1. monoclinic TiMnAu4 [C2/m]: PBEsol+DMFT largest lasting moment of a d shell in the paramagnet 3.909 μB, largest instantaneous moment of a d shell 3.993 μB
2. tetragonal Sc2NbGaC [P4/mmm]: PBEsol+DMFT largest lasting moment of a d shell in the paramagnet 0.282 μB, largest instantaneous moment of a d shell 1.761 μB, mass enhancement of the quasiparticles 1.160
3. A15 Mo3Ir, P = 7.5 GPa: PBEsol+DMFT largest lasting moment of a d shell in the paramagnet 0.116 μB, largest instantaneous moment of a d shell 1.762 μB, mass enhancement of the quasiparticles 1.103
4. rhombohedral Ti2InN [R-3m]: PBEsol+DMFT largest lasting moment of a d shell in the paramagnet 0.147 μB, largest instantaneous moment of a d shell 1.563 μB, mass enhancement of the quasiparticles 1.234